Computed values

amorphous mixed oxide of indium, gallium and zinc in the atomic proportions 2:1:1, Ga atom (bonded to 5 O; 3.48 Å from the defect) at interstitial H (charge +1; as a hydroxyl; nearest metals In at 2.6 Å, Ga at 2.6 Å, In at 2.7 Å, Ga at 2.8 Å and In at 2.8 Å) | r2SCAN (remark: not checked against measurements; a learned potential made the glass; without the cell's charged background, about 0.2 eV higher per unit of positive charge; with the core hole its sign may differ) | Ga 1s binding energy shift in the initial-state approximation, relative to the Ga mean in the pristine film -0.07 eV | Ga 1s BE shift (initial state only, same atom, defective minus pristine) 0.06 eV
the reaction HCO* → CH* + O* on Mo/N-terminated β-Mo2N(001) | harmonic transition-state theory on rev-vdW-DF2 (remark: this method missed its lab check on barriers) | decadic logarithm of the forward rate coefficient in s⁻¹ at 200 °C 0.9 | decadic logarithm of the forward rate coefficient in s⁻¹ at 300 °C 3.1 | decadic logarithm of the forward rate coefficient in s⁻¹ at 400 °C 4.6 | log10(k_rev/s⁻¹) at 300 °C, per site at unit coverages -6.1
zinc telluride [F-43m], hydrogen interstitial at a coherent twin boundary (CTB) lying on (111), a rotation twin, charge +1 | PBEsol on r2SCAN geometries (remark: not checked against measurements) | minimum segregation energy over sites in the planar fault, for the side of the polar fault on which the defect has the lower energy, negative if bound to the fault -0.025 eV
the aqueous oxidation of the Ge-Si bond of Ge(SiH3)(OH)2-SiH3 (a cluster model of SiGe) by HO2⁻, 3 further explicit waters, etchant at 1 mol/L, multistep oxidation | r2SCAN-D4/SMD//B3LYP-D4 (remark: this method missed its lab check) | free energy of the pre-reaction complex with respect to the isolated reactants at 25 °C 14.8 kJ/mol | ΔG for forming the first intermediate, an adduct, from the separate reactants at 25 °C 4.2 kJ/mol | Gibbs energy of the second transition state relative to the separated reactants (Si-O forms and Ge-O breaks, 25 °C) 20.7 kJ/mol | Gibbs energy of the second intermediate relative to the separated reactants (with the bond whole, 25 °C) -0.6 kJ/mol | G_rel of the 3rd TS (Ge-Si bond-breaking step, T = 25 °C, zero at isolated reactants) 6.6 kJ/mol | Gibbs energy of the third intermediate relative to the separated reactants (with the bond broken and nothing in its place, 25 °C) -11.3 kJ/mol
isolated GaN(100) slab of 9 cation planes built from the B1 (Fm-3m) phase, bare | one-shot HSE06 on r2SCAN+rVV10 orbitals and geometries (remark: not checked against measurements; the k-mesh can miss a band edge) | mean ionization potential (IP) of the top and bottom surfaces 5.28 eV | EA (average of both surfaces) 4.07 eV | calculated band gap (counting any surface states) 1.2 eV
amorphous mixed oxide of indium, gallium and zinc in the atomic proportions 5:1:6, O atom (bonded to 1 In, 1 Ga and 2 Zn; 3.86 Å from the defect) at an O vacancy (charge +2; the missing O was bonded to 2 In and 2 Zn; nearest metals In at 2.2 Å, Zn at 2.2 Å, Zn at 2.2 Å, In at 2.3 Å and Zn at 3.6 Å) | r2SCAN (remark: not checked against measurements; a learned potential made the glass; includes a lasting rearrangement of the glass; without the cell's charged background, about 0.2 eV higher per unit of positive charge; with the core hole its sign may differ) | O 1s binding energy shift in the initial-state approximation, relative to the O mean in the pristine film 0.15 eV | O 1s BE shift (initial state only, same atom, defective minus pristine) -0.17 eV
4H-SiC (P63mc) doped with 7.6×10²⁰ cm⁻³ Al (1.56% of the Si sublattice), periodic array of neutral dopants, site beside 4 C (hexagonal), at the undoped r2SCAN lattice, site symmetry 3m, no spin-orbit coupling | LAK on r2SCAN geometries (remark: not checked against measurements; another form is close in energy, and other methods may prefer it) | E_VBM − EF (pristine host, rigid bands, equal hole concentration) 0.137 eV | Fermi-level density of states N(EF) for the same number of holes in rigid host bands 8.4e+21 per eV per cm³
gas-phase reaction BCl2(NEt2) → BHCl2 + EtN=CHMe | r2SCAN-D4//PBE0-D3(BJ) (remark: not checked against measurements) | molar enthalpy of reaction, Δ_rH_m, at 298 K 210.7 kJ/mol
a-InGaZnO4 (cooling rate 3 K/ps), O atom (bonded to 3 Ga; 3.74 Å from the defect) at interstitial H (charge -1; as a hydroxyl; nearest metals Ga at 2.4 Å, In at 2.4 Å, Zn at 2.4 Å, In at 2.7 Å and Ga at 3.4 Å) | LAK on r2SCAN geometries (remark: such values missed their lab check; a learned potential made the glass; metals trap two of the electrons, and in HSE06 such forms are almost never as stable as charge +1; includes a lasting rearrangement of the glass) | ¹⁷O quadrupole coupling C_Q (eQV_zz/h) 4.33 MHz
elementary step AlH(CH3)2* → AlH(CH3)* + CH3* on NiAl(110) with mixed Al/Ni termination | harmonic transition-state theory on r2SCAN+rVV10//rev-vdW-DF2 (remark: the same calculation in rev-vdW-DF2 missed its lab check on barriers) | decadic logarithm of the forward rate coefficient in s⁻¹ at 200 °C 8.8 | decadic logarithm of the forward rate coefficient in s⁻¹ at 300 °C 9.3 | decadic logarithm of the forward rate coefficient in s⁻¹ at 400 °C 9.7 | log10(k_rev/s⁻¹) at 300 °C, per site at unit coverages 10.8 | reactive sticking coefficient at 300 °C (log10) 0.0
gaseous VCp2, name: bis(cyclopentadienyl)vanadium | ωB97X-D3(BJ) | Hirshfeld charge q(V) 0.16 e | Hirshfeld partial charge on each cyclopentadienyl group -0.08 e | integrated spin density on the V atom (Hirshfeld partitioning) 2.61 | Hirshfeld spin population on each cyclopentadienyl ligand 0.20
gaseous RuOBr4⁺, doublet, rearranged, cation of: tetrabromooxoruthenium | ωB97X-D3(BJ) | lowest Hirshfeld spin population among the bromine atoms 0.00 | maximum Hirshfeld spin population on a single Br atom 0.18
the gas-phase dissociative ionization e⁻ + MoMeF2 → MoMeF + F⁺ + 2 e⁻ | CCSD(T)//ωB97X-D3(BJ) (remark: not checked against measurements) | minimum energy thermochemically required for the reaction at 0 K 22.77 eV
lutetium-doped wurtzite AlN (8.33% of cation sites), (0001) film at -2% biaxial strain, one quasi-random Al44Lu4N48 cell, single domain | LDA (remark: not checked against measurements) | 33 component of the piezoelectric stress tensor e 1.39 C/m² | 31 component of the piezoelectric stress tensor e -0.77 C/m² | 15 component of the piezoelectric stress tensor e -0.50 C/m² | e31,eff of a substrate-clamped thin film -1.25 C/m²
Si (Fd-3m) with Sb on 3.12% of the Si sites (1.5×10²¹ cm⁻³), periodic array of neutral dopants, at the undoped r2SCAN lattice, no spin-orbit coupling | HSE06 on r2SCAN geometries (remark: this method missed its lab check) | m*e,opt of the undoped host in the RBA at matched carrier density 0.359 m_0 | unscreened plasma frequency ħω_p (rigid-band model of the undoped host, same electron density) 2.44 eV
α-quartz SiO2 [P3221], Pd migration by the interstitial mechanism, path: the lowest for long-range travel along one line, charge +1 | HSE06 (remark: a rival form or path lies close; not checked against measurements) | activation volume for migration (positive when the barrier increases with pressure) 4.5 Å³